First-principles data

Si7C (P-43m)
functional: Boltzmann transport at a constant relaxation time (r²SCAN's bands fitted to HSE06's, with spin-orbit coupling)
complexity factor Nv*K* at a hole doping level of 10²⁰ cm⁻³ and T = 300 K: 4.7

Ag2Mn (P4/nmm)
functional: r2SCAN
formation energy from the elements: 0.04 eV atom⁻¹